First-principles data

With rVV10, we obtain for SrTiPt₂Sn (space group I4̄m2, #119) (remark: doubtful: it includes the strain energy of another functional's geometry) a formation energy of -0.7 eV/atom.